{"compound": "SnPbSeTe", "space_group": "P4/nmm", "system": "-0.75% biaxial strain parallel to (001)", "method": "r2SCAN+rVV10", "remark": "doubtful", "optical constant n at 589 nm": 4.449, "k (589 nm)": 3.211}
{"compound": "LaIn2BiSe4", "space_group": "P2/m", "system": "+2.4% biaxial strain parallel to (010)", "method": "AM05", "remark": "doubtful", "optical constant n at 589 nm": 4.768, "k (589 nm)": 1.923}
{"compound": "W8SiC3", "space_group": "R-3m", "method": "DFT (r2SCAN)", "remark": "doubtful: two programs disagree under PBEsol", "optical constant n at 589 nm": 3.041, "k (589 nm)": 3.132, "k (193 nm)": 2.702}
{"compound": "Ti4Co3IrSb4", "space_group": "P-43m", "method": "DFT (PBEsol)", "remark": "doubtful: two programs disagree under PBEsol", "optical constant n at 589 nm": 5.855, "k (589 nm)": 3.786}
{"compound": "Ta3W5", "space_group": "R32", "method": "DFT (r2SCAN)", "remark": "doubtful: two programs disagree under PBEsol", "optical constant n at 589 nm": 3.905, "k (589 nm)": 4.103}
{"compound": "Hf4CdC2As", "space_group": "P-6m2", "method": "DFT (PBEsol)", "remark": "doubtful", "optical constant n at 589 nm": 2.654}
{"compound": "L12 TiPt3", "system": "[110] axis strained uniaxially by -3%", "method": "DFT (PBEsol)", "remark": "doubtful: two programs disagree under PBEsol", "optical constant n at 589 nm": 5.005}
{"compound": "Cs2GeClBr3", "space_group": "Immm", "method": "DFT (PBEsol)", "optical constant n at 589 nm": 2.406, "optical constant n at 193 nm": 1.967, "k (193 nm)": 0.700}
{"compound": "VZrCN", "space_group": "P4mm", "method": "DFT (PBEsol)", "optical constant n at 589 nm": 2.759, "optical constant n at 193 nm": 2.053, "k (193 nm)": 1.776}
{"compound": "K2FeFCl4", "space_group": "P4/mmm", "method": "DFT (r2SCAN)", "remark": "not the ground state; doubtful: two programs disagree under PBEsol", "optical constant n at 589 nm": 2.238, "k (589 nm)": 0.335}
{"compound": "Cu3Sn2Sb", "space_group": "P4/mmm", "method": "DFT (PBEsol)", "remark": "doubtful", "optical constant n at 589 nm": 1.868}
{"compound": "Cu10AlPt", "space_group": "P-62m", "method": "DFT (r2SCAN)", "remark": "doubtful", "optical constant n at 589 nm": 1.732}